First-principles data

LAK on r2SCAN geometries gives an O atom (bonded to 1 In and 2 Ga; to 1 In and 3 Ga without the defect; 3.05 Å from the defect) at an O vacancy (charge +2; the missing O was bonded to 2 In and 1 Ga; nearest metals In at 2.2 Å, In at 2.3 Å, Ga at 2.8 Å, Ga at 3.3 Å and Ga at 3.5 Å) in amorphous InGaO_x (In/Ga = 1/2) (remark: such values missed their lab check; a learned potential made the glass; includes a lasting rearrangement of the glass) a C_Q(¹⁷O) of 4.24 MHz.